Simulation summary

formula  space group  system  theory  remark  formation energy from the elements [eV/atom]  experimental value
ordered ReS0.5Se1.5  Cm  -  DFT (LDA)  doubtful: it includes the strain energy of another functional's geometry  -0.38  -
NiPtRu6Si4  Pm  -  DFT (LDA)  doubtful: it includes the strain energy of another functional's geometry  -0.41  -
SbTaAs2Cl2  P3m1  -  PBE+D3(BJ)  -  -0.24  -
PdZrTe2S2  P2/m  -  rev-vdW-DF2  doubtful: it includes the strain energy of another functional's geometry  -0.68  -
Sn3As4  Fd-3m  -  DFT-PBE  -  0.13  -
PbGe2ZrTe5  P3m1  -  MS2  doubtful: it includes the strain energy of another functional's geometry  -0.37  -
Ge3Sc2Se3Te3  C2/m  -  DFT-PBEsol  -  -0.69  -
Pb3SeO6  P21/m  -  r2SCAN+rVV10  doubtful: it includes the strain energy of another functional's geometry  -1.23  -
InGa2N2Sb  P3m1  -  r2SCAN+rVV10  -  -0.10  -
1T-TiSe2  -  -  MACE-MPA-0 (machine-learned potential)  doubtful: it includes the strain energy of another functional's geometry  -1.11  -
Sn2Ag3Au3  Pmm2  -  DFT-r2SCAN  doubtful: it includes the strain energy of another functional's geometry  -0.02  -
NiFeTl2O4  C2/c  -  PBE+U  -  -0.96  -
ZrSnS4  P-4m2  -  PET-MAD-S 1.6 (machine-learned potential)  -  -0.93  -
Sn2Ga2Co3  Cm  -  DFT (LDA)  doubtful: it includes the strain energy of another functional's geometry  -0.12  -
MoHfCN  P-6  -  WC  doubtful: it includes the strain energy of another functional's geometry  -0.72  -
W7Ta  C2/m  -  DFT (LDA)  doubtful: it includes the strain energy of another functional's geometry  -0.05  -
BiSbSeTe2  -  two-dimensional (2D) nanosheet  DFT (LDA)  doubtful: it includes the strain energy of another functional's geometry  -0.18  -
AlB3N2As2  P3m1  -  MS2  doubtful: it includes the strain energy of another functional's geometry  -0.14  -
WAsI  P-6m2  -  MACE-MPA-0 (machine-learned potential)  doubtful: it includes the strain energy of another functional's geometry  0.36  -
Al2ScYO6  P-3m1  -  SevenNet-0 (machine-learned potential)  -  -3.27  -
VZrHf2Si4  Pmm2  -  PET-MAD-S 1.6 (machine-learned potential)  -  -0.43  -
Fe5Sr4P5  Cmcm  -  DFT-PBE  -  -0.47  -
Zn5MgO6  P31m  -  MACE-MPA-0 (machine-learned potential)  -  -1.77  -
Al2B2N3P  Pmm2  -  DFT-PBE  doubtful: it includes the strain energy of another functional's geometry  -0.16  -
ordered W0.5Mo0.5Se2  Pm  -  DFT-r2SCAN  doubtful: it includes the strain energy of another functional's geometry  -0.56  -
NiMnSe2  R-3m  -  MACE-MPA-0 (machine-learned potential)  -  -0.23  -
ordered Ta0.5Nb0.5Co3  P4/mmm  -  RPBE  doubtful: it includes the strain energy of another functional's geometry  -0.10  -
Cu7GeO8  Cm  -  DFT-r2SCAN  doubtful: it includes the strain energy of another functional's geometry  -0.66  -
TaRuO4  Pmmm  -  DFT-r2SCAN  -  -2.11  -
TaNb3P4  C2  -  DFT (LDA)  -  -1.10  -
NbLi4O4  I4/m  -  DFT-r2SCAN  doubtful: it includes the strain energy of another functional's geometry  -2.29  -
InAs  P63/mmc  -  PET-MAD-S 1.6 (machine-learned potential)  -  -0.08  InAs (zincblende, F-43m): formation enthalpy = -57.7 kJ/mol (300 K)